Computed values

Formula; Symmetry; Theory; Calculated Eg^dir − Eg (TASK) [eV]
Y3ScS6; #146; TASK; 0.20